Simulation summary

| compound | symmetry | case | theory | remark | result |
|---|---|---|---|---|---|
| aqueous conversion of [In(C2H4NO2)(H2O)4]²⁺ (octahedral, singlet, ligand bound by 1 O on N and 1 carbonyl O, protonated at amide N) to [In(C2H4NO2)(H2O)6]²⁺ (dodecahedral, singlet, ligand bound by 1 O on N and 1 carbonyl O, protonated at amide N) | - | balanced by liquid water; ligand, in any protonation state: acetohydroxamate | PBE0-D3(BJ)/SMD//B3LYP-D4 with no outer waters | not checked against measurements | standard Gibbs energy change at 25 °C 35.2 kJ/mol |
| Cu (111), bare | - | butyltrihydroxysilane adsorbed, 0.88 nm² cell | transition-state theory on r²SCAN+rVV10 | crowded by its periodic images | Arrhenius activation energy of molecular desorption (250 °C) 1.06 eV; log10 of the prefactor of molecular desorption in s⁻¹ (250 °C) 18.1; log10 of the rate constant of molecular desorption in s⁻¹ (150 °C) 5.4; log10 of the rate constant of molecular desorption in s⁻¹ (250 °C) 7.9; log10 of the rate constant of molecular desorption in s⁻¹ (350 °C) 9.5; log10 of the rate constant of molecular desorption in s⁻¹ (450 °C) 10.7 |
| H-decorated O vacancy near the interface of amorphous Al2O3 on amorphous InGaZnO4 | - | 0.2 Å into the amorphous InGaZnO4 from interface 1 | TASK | one site in one model; one charge is only metastable; the glass itself may hold the carrier; the passivant doesn't stay bonded at the defect; its depth differs with its charge; the same calculation in HSE06 missed its lab check | transition level above valence band of amorphous InGaZnO4 (+3/+2) 2.85 eV |
| Ru (0001), bare | - | reaction Ru(acac)2(CO)2 → Ru(acac)(CO)2* + acac* (Ru(acac)2(CO)2 = bis(acetylacetonato)dicarbonylruthenium), 1.57 nm² cell, gas at 10 Pa | transition-state theory on optB88-vdW//r²SCAN+rVV10 | r2SCAN+rVV10 missed its lab check on sticking probabilities; a higher saddle may lie on the way; crowded by its periodic images; the adsorbed molecule has a nearly broken bond; the product can fall back, so it assumes a further step that takes 1 s; with estimated vibrations | log10 of the net rate per site in s⁻¹, ignoring competing reactions (150 °C) 3.5; log10 of the net rate per site in s⁻¹, ignoring competing reactions (250 °C) 3.1; log10 of the net rate per site in s⁻¹, ignoring competing reactions (350 °C) 2.9; log10 of the net rate per site in s⁻¹, ignoring competing reactions (450 °C) 2.7 |
| gas-phase reaction Ru(CO)4(PF3) → Ru(CO)4 + PF3 | - | - | CCSD(T)//PBE0-D3(BJ) | - | bond dissociation enthalpy at 298 K 141.4 kJ/mol |
| bare (0001)-oriented cobalt surface | - | ordered monolayer of the carboxylic acid C9H18O2 (R-COOH → RCOO* + ½ H2, R = octyl), 4.76 molecules per nm², 1 per cell | rev-vdW-DF2 | this kind of calculation missed its lab check; such changes were mostly too negative | change in work function on coating -1.68 eV |
| reaction of [SiF2(OH)3]⁻ with HF in water to give [SiF3(OH)2]⁻ and H2O | - | - | r²SCAN-D4/SMD//B3LYP-D4 with 12 explicit outer waters | not checked against measurements, and ωB97M-V/SMD's mean absolute error on binding constants is 1.8 log units | log10 of the equilibrium constant at 25 °C 3.9 |
| α-Al2O3 | R-3c | C interstitial (C_i), net spin 0 μB at charge +4 and 1 μB at charge +3, in a metastable form at charge +4 | HSE06 + one-dimensional multiphonon theory | the same atoms are lower as another defect; an unsure charge correction; the repulsion is overstated; such values missed their lab check badly, and real capture can be far faster | direct multiphonon capture cross-section at 300 K (hole capture at charge +3) 4.3e-23 cm²; direct multiphonon capture cross-section at 450 K (hole capture at charge +3) 4.3e-22 cm²; direct multiphonon capture coefficient at 300 K (hole capture at charge +3) 3.4e-16 cm³/s; activation energy of the capture cross-section near 300 K (hole capture at charge +3) 0.16 eV |
| aqueous half-reaction [RuO2F2(OH)]⁻ + H2O + 2 H⁺ + 2 e⁻ ⇌ [RuF2(OH)3(H2O)]⁻ | - | - | ωB97M-V/SMD//B3LYP-D4 with 12 explicit outer waters | the method's mean absolute error on like measurements is 0.19 V | standard reduction potential vs SHE 1.48 V |
| amorphous InGaZnO4 of low density (4.75 g/cm³) | - | H atom (neighbours Ga at 1.53 Å (which has 3 O); nearest O at 2.75 and 2.85 Å) at an O vacancy holding one H (charge -1; as H on metal; the missing O was bonded to 1 In, 1 Ga and 1 Zn; nearest metals In at 2.0 Å, Zn at 2.0 Å, Ga at 2.0 Å, Ga at 3.0 Å and Zn at 3.7 Å) | r2SCAN | such values missed their lab check, which had only other elements; a learned potential made the glass; it may ionize in a larger cell; metals trap two of the electrons, and in HSE06 such forms are almost never as stable as charge +1 | quadrupole coupling C_Q of ²H 0.084 MHz; field-gradient asymmetry η 0.05 |
| a 5-atom Pt cluster on Ag(111) | - | lowest flat-lying form | r²SCAN+rVV10 | - | shortest Pt-Pt distance within the cluster 2.52 Å; shortest distance to a surface Ag atom 2.62 Å; net Bader charge on the cluster -1.07 e; net Hirshfeld spin moment on the cluster 0.0 μB; adhesion energy against the free cluster frozen in this shape (positive if bound) 9.75 eV |
| zinc blende GaAs | - | H interstitial (H_i), in the lowest form on its migration path | PBEsol | the same calculation in r2SCAN missed its lab check | lowest principal value of the elastic dipole (positive if it expands the crystal) (charge +1, Fermi level at the valence band top) 4.6 eV; middle principal value of the elastic dipole (positive if it expands the crystal) (charge +1, Fermi level at the valence band top) 4.6 eV; highest principal value of the elastic dipole (positive if it expands the crystal) (charge +1, Fermi level at the valence band top) 7.9 eV |
| one Cl atom replacing one O atom in amorphous In-Zn oxide (In:Zn atomic ratio 5:1) | - | mean over sites | DD-PBE0 | a learned potential made the glass; not checked against measurements; the sites that gave a value needn't be typical | reaction energy of filling the O vacancy (negative if favourable) (from ½Cl2, charge +2 when empty and +1 when filled, Fermi level at the conduction band minimum) -1.69 eV; reaction energy of filling the O vacancy (negative if favourable) (from ½Cl2, charge 0 when empty and +1 when filled, Fermi level at the conduction band minimum) -2.43 eV |
| HF attack on cluster-modeled low-k organosilicate (Si(CH3)(OH)2-OSiH3) in water with Si-O bond rupture | - | 3 further explicit waters, etchant at 1 mol/L, associative path | ωB97M-V/C-PCM//B3LYP-D4 | this method missed its lab check; the change with temperature is unreliable | log10 of the Eyring rate per bond in s⁻¹ (80 °C, 1 mol/L of etchant) -0.1 |
| reaction SnI3(g) → SnI2(g) + I(g) | - | - | PBE0-D3(BJ)//ωB97X-D3(BJ) | not checked against measurements | bond dissociation energy at 0 K 1.15 eV |
| anion dissociation (GaBr2I⁻ → GaBrI + Br⁻, gas phase) | - | - | ωB97M-V//ωB97X-D3(BJ) | not checked against measurements | dissociation energy at 0 K 2.21 eV |
| HfMoGe | Pnma | r2SCAN structure, axes b < a < c | PBEsol | - | ballistic conductance per area (across the (111) plane) 0.331 ×10¹⁵ S/m² |
| the intrinsic stacking fault on (111) in a random zinc-blende Al0.75In0.25As alloy | - | without segregation | HSE06 on r²SCAN geometries | the same calculation in r2SCAN missed its lab check | fault energy 22.1 mJ/m² |
| reaction Si(NH2)4⁺(g) → Si(NH2)3(g) + NH2⁺(g) | - | - | ωB97M-V//ωB97X-D3(BJ) | not checked against measurements | dissociation energy at 0 K 7.55 eV |
| rhenium at the [1-10] tilt Σ3 (111) symmetric coincidence-site-lattice grain boundary in BCC Mo | - | one solute atom per 0.69 nm² | r2SCAN | only its sign was checked against measurements | Rice-Wang change in the work of separation per solute atom (negative if embrittling) (solute at its most stable site on either fracture surface) 0.21 eV; change in the work of separation per area (solute at its most stable site on either fracture surface) 0.05 J/m² |
| orthorhombic ZnNi3La3 | Cmcm | r2SCAN structure, axes a < b < c | PBEsol + Boltzmann transport with a constant mean free path | the same calculation in r2SCAN missed its lab check | apparent carrier density from the size of the mean Hall coefficient at 295 K 3.04 ×10²² cm⁻³; Hall mobility at 295 K per nm of mean free path 1.04 cm²/(V s) |
| monoclinic HfO2 | P21/c | interstitial Ni, charge +3, spin 1/2, about C1 symmetry, nucleus: O with 1 Ni at 1.83 Å and 3 Hf at 2.18 to 2.28 Å, 1.83 Å from the atom with the most spin | HSE06 | - | principal ¹⁷O hyperfine value (smallest in size) 2.92 MHz; principal ¹⁷O hyperfine value (middle in size) -7.31 MHz; principal ¹⁷O hyperfine value (largest in size) -9.43 MHz; core-polarization part of the isotropic ¹⁷O hyperfine coupling -3.93 MHz |
| Ir(111), with a quarter layer of O in fcc hollows (2×2) | - | O atom (bonded to C, and to Ir of the surface) of intact adsorbed acetone, coverage 0.98 per nm² | r²SCAN ΔSCF on r²SCAN+rVV10 geometries | - | core-level O 1s binding energy (from the Fermi level, calibrated to one measured line) 531.96 eV |
| one Ar atom on free-standing monolayer h-BN with a six-atom hole (one ring) whose 6 rim atoms each carry one H | - | at the transition state for passing through | r²SCAN+rVV10 | within the noise | imaginary wavenumber along the path with the sheet held still 79 cm-1 |
| Cl2 on freestanding 1L-MoS2 | - | coverage 0.72 per nm², intact | r²SCAN+rVV10 | not checked against measurements | adsorption energy (negative if bound) -0.26 eV |
| the gas-phase dissociative ionization e⁻ + NiBr → Ni⁺ + Br + 2 e⁻ | - | - | r²SCAN-D4//ωB97X-D3(BJ) | not checked against measurements; includes a large, rough spin-orbit shift | thermochemical threshold energy at 0 K 11.61 eV |
| gas-phase dissociative electron attachment e⁻ + Ir(NMe2)2 → Ir(NMe2)⁻ + NMe2 | - | - | r²SCAN-D4//ωB97X-D3(BJ) | not checked against measurements | thermochemical threshold energy at 0 K 2.54 eV |
| layered hexagonal (held flat) GaN with Ca on 33.3% of the cation sites and Ta on 16.7% of the cation sites | - | stress-free, one quasi-random Ga24Ca16Ta8N48 cell | PBEsol | not checked against measurements | lattice constant a 3.678 Å; lattice constant c 4.492 Å |
| Cu2O(100) with 5.6 bridging OH per nm² (a model of copper's native oxide) | - | reaction [C5H7O2]* + MoCl5 → Cl* + [C5H7O2]MoCl4* at a full inhibitor layer of acetylacetone (enol) (bound by Hacac + OH* → C5H7O2* + H2O; 2.8 per nm²), less one molecule per cell,, 1.43 nm² cell | rev-vdW-DF2//r²SCAN+rVV10 | not checked against measurements; its electronic state is in doubt | transition-state energy (relative to the separated reactants) -0.49 eV; activation barrier (from the adsorbed state) 1.33 eV |
| 4H-SiC | - | Ni substitutional on Si (Ni_Si), on the hexagonal site of Si, net spin 3 μB at charge -1 and 2 μB at charge -2 | DD-r²SCAN | such values missed their lab check | relaxation energy (charge -1, from the geometry of charge -2) 0.30 eV; Huang Rhys factor (charge -1, from the geometry of charge -2) 4.3; effective phonon energy (charge -1, along the -1/-2 configuration coordinate) 61 meV; relaxation energy (charge -2, from the geometry of charge -1) 0.31 eV; Huang Rhys factor (charge -2, from the geometry of charge -1) 4.3; effective phonon energy (charge -2, along the -1/-2 configuration coordinate) 62 meV |
| orthorhombic Rh2CaB2 | Fddd | r2SCAN structure, axes a < b < c | r²SCAN + spin-orbit coupling | - | ballistic conductance per area (across the (111) plane) 0.193 ×10¹⁵ S/m² |
| reaction Ru(tmm)(CO)3(g) + AlCl3(g) + 1/2 H2(g) → RuAl(s) + 2 C2H2(g) + 3 CO(g) + 3 HCl(g) | - | tmm: trimethylenemethane | rev-vdW-DF2 | this method missed its lab check, putting depositions too far uphill | electronic reaction energy 8.74 eV; reaction free energy with each gas at 1 bar (200 °C) 4.36 eV; reaction free energy with each gas at 1 bar (300 °C) 3.55 eV; reaction free energy with each gas at 1 bar (400 °C) 2.74 eV |